reaction RuCl2(CO)3(g) + 3/2 O2(g) → Ru(s) + 3 CO2(g) + Cl2(g) / r²SCAN+rVV10//rev-vdW-DF2 (remark: this method missed its lab check, putting depositions too far uphill) / reaction energy from total electronic energies: -5.34 eV / Gibbs reaction energy at 200 °C, all gases at 1 bar each: -5.91 eV / Gibbs reaction energy at 300 °C, all gases at 1 bar each: -6.03 eV / Gibbs reaction energy at 400 °C, all gases at 1 bar each: -6.15 eV
formation of the [MoO₂(H₂PO₄)₂(OH)(H₂O)]⁻ anion by H⁺ release from aqueous [MoO₂(H₂PO₄)₂(H₂O)₂], ligand, in any protonation state: phosphate / r²SCAN-D4/SMD//B3LYP-D4 with no outer waters and a literature proton hydration energy (remark: the same calculation in ωB97M-V/SMD missed its lab check; the method's mean absolute error on like measurements is 4.0 log units) / −log₁₀ Ka (T = 25 °C): -4.8